Calculated properties

- CdNa2Pb (space group F-43m, No. 216): DFT (PBEsol) elastic constant C44 22.79 GPa, Poisson's ratio (Hill average) 0.287, longitudinal speed of sound in a polycrystal 2.757 km/s, transverse speed of sound in a polycrystal 1.508 km/s, elastic Debye temperature 171.6 K
- MnSn4 (space group Im-3m, No. 229): hybrid DFT (HSE06) elastic constant C44 26.89 GPa, largest spin moment on one atom 4.072 μB, Poisson's ratio (Hill average) 0.271, longitudinal speed of sound in a polycrystal 3.582 km/s, transverse speed of sound in a polycrystal 2.008 km/s, elastic Debye temperature 223.6 K
- SeTe3Zn4 (space group P4/mmm, No. 123): SevenNet-0 (machine-learned potential) elastic constant C44 11.30 GPa, Poisson's ratio (Hill average) 0.357, longitudinal speed of sound in a polycrystal 3.338 km/s, transverse speed of sound in a polycrystal 1.573 km/s, elastic Debye temperature 185.6 K
- BrK2NaO (space group P4/mmm, No. 123): MACE-MPA-0 (machine-learned potential) elastic constant C44 16.50 GPa, Poisson's ratio (Hill average) 0.246, longitudinal speed of sound in a polycrystal 4.351 km/s, transverse speed of sound in a polycrystal 2.527 km/s, elastic Debye temperature 280.7 K